Simulation summary

Task: estimate the RPBE result for interfacial diffusion of Pb at the Rh(111)/α-Al2O3(0001) coincidence interface with Al termination (3:1 surface unit cells, twist angle 30°, in-plane strain in Al2O3 of -2.2% and -2.2%) (remark: the same calculation in r2SCAN missed its lab check; an idealized interface; the cell's two interfaces act on each other across the thin layer).
Answer: Em of the substitutional Pb–Rh vacancy pair along [-101] 1.80 eV and Em of the substitutional Pb–Rh vacancy pair along [1-21] 1.80 eV